First-principles data

[r2SCAN] RuAl (ruthenium aluminide) (Pm-3m), cobalt dopant on an aluminum site (remark: it's magnetic in only some functionals): relaxation volume (216-site supercell) = -1.2 Å³, distance from the defect atom to the nearest Ru atom = 2.55 Å, Bader charge of the Co defect atom = 0.33 e, local magnetic moment of the Co defect atom along the cell's = 2.12 μB